With HSE06 hybrid DFT, we obtain for the (011) surface of ZnF2 [Pbcn] (ending in F over Zn, from the bulk band edges) an electron affinity (EA) of 3.59 eV.

Calculations on C on P's site in K3Na2SnP3 [Cmce] (site 8f at 0 0.2 0.41) with r2SCAN+rVV10 with HSE06 band edges yield a (+2/+1) CTL above the VBM of 0.04 eV, a (+2/+1) CTL below the CBM of 1.79 eV, a (+1/0) CTL above the VBM of 0.49 eV, a (+1/0) CTL below the CBM of 1.34 eV, a (0/-1) CTL above the VBM of 1.22 eV and a (0/-1) CTL below the CBM of 0.61 eV.

Calculations on the (010) facet of Bi4GeS7 [Cm] (outermost layer Bi4GeS7, subsurface Bi4GeS7, from the bulk band edges) with HSE06 hybrid DFT yield an ionization energy of 5.23 eV.

Calculations on Se vacancy in Cu2Al2SeS3 [C2] with HSE06 hybrid DFT yield a (+2/0) CTL above the VBM of 0.65 eV, a (+2/0) CTL below the CBM of 2.20 eV, a (0/-1) CTL above the VBM of 1.92 eV, a (0/-1) CTL below the CBM of 0.93 eV, a (-1/-2) CTL above the VBM of 2.56 eV and a (-1/-2) CTL below the CBM of 0.29 eV.

Calculations on the (01-12) facet of MgNiO3 (magnesium nickel oxide) [R-3] (outermost layer O, subsurface O and Mg) with r2SCAN+U yield a specific surface energy of 1.45 J m-2.

Calculations on a W interstitial in 3R-Se2W (at the chemical potential limit most favorable to the defect) with r2SCAN+rVV10 with HSE06 band edges (remark: further charges may be stable) yield a defect formation energy at mid-gap of 5.44 eV.

Calculations on the (110) facet of Tb-Ni-Sn compound Tb2Ni2Sn [P4/mbm] (outermost layer a half-occupied layer of Sn, subsurface Tb) with r2SCAN meta-GGA yield a scalar surface stress ½ Tr f (positive if tensile) of 1.0 N/m.

With r2SCAN meta-GGA, we obtain for the (110) facet of L12 Rh3Sc (outermost layer ScRh, subsurface 2 Rh and, on the other side, outermost layer 2 Rh, subsurface ScRh) a surface energy averaged over both terminations of 2.25 J m-2 and a half the trace of the mean surface stress tensor (tensile positive) of 1.7 N/m.

Calculations on F incorporated on the O sublattice complexed with Al incorporated on the Y sublattice in cubic O3Y2 with r2SCAN meta-GGA yield an E(d = 4.97 Å) − E(nearest pair) for q = +1 (lowest found) of 0.60 eV and an E(d = 5.23 Å) − E(nearest pair) for q = +1 (lowest found) of 0.37 eV.

With r2SCAN+U, we obtain for the (100) facet of CsCoCl3·2H2O [Pcca] (outermost layer a half-occupied layer of CsCl, subsurface H) an occupied surface-state level above the bulk VBM of 0.18 eV and a scalar surface stress ½ Tr f (positive if tensile) of 0.3 N/m.

With r2SCAN meta-GGA, we obtain for the (110) surface of rutile MgF2 [P42/mnm] (ending in F over Mg2F2, from the bulk band edges) an ionization energy of 10.28 eV.

Calculations on N incorporated on the O sublattice in A-La2O3 with PBE0 (remark: the host may rearrange around N_O(+5); N_O(+5) may not be converged; N_O(+4) may not be converged) yield a (+5/+4) CTL above the VBM of 1.44 eV.

Calculations on the (20-1) facet of La2O12S3 [C2/c] (outermost layer a half-occupied layer of O, subsurface O, La, O, O, S, O, SO2, O, S, O, O, La, O, 2 O and O, from the bulk band edges) with r2SCAN meta-GGA yield an ionization energy of 8.08 eV.

With r2SCAN meta-GGA, we obtain for the (010) facet of ScNbIr2Sb2 (scandium niobium iridium antimonide) [Pmn21] (outermost layer ScSb, subsurface Ir) a Sc surface-atom displacement along the outward normal, referenced to the slab center of -0.08 Å and a Sb surface-atom displacement along the outward normal, referenced to the slab center of 0.14 Å.

With HSE06 hybrid DFT, we obtain for Si on As's site in Cd3(AsO4)2 [P21/c] (site 4e at 0.08 0.64 0.89) (remark: further charges may be stable) a (0/-1) CTL above the VBM of 1.17 eV and a (0/-1) CTL below the CBM of 2.33 eV.

With PBE0, we obtain for Al on Hf's site next to a vacancy of O in monoclinic HfO2 [P21/c] (remark: at or just beyond a band edge in HSE06) a (-2/-3) CTL above the VBM of 6.19 eV and a (-2/-3) CTL below the CBM of 0.26 eV.